Simulation summary

Formula & Symmetry & Functional & Calculated band gap [eV] \\
\hline
PdS$_6$Br$_2$ & P$\bar{1}$ & HSE06 with spin-orbit coupling & 2.0 \\
NaTaF$_6$ & I4/m & r²SCAN0 & 10.1 \\
Sr$_3$SiH$_2$ & Pnma & DD-r²SCANH with spin-orbit coupling & 1.1 \\
ScHSe & P6$_3$/mmc & GGA-PBE & 1.0 \\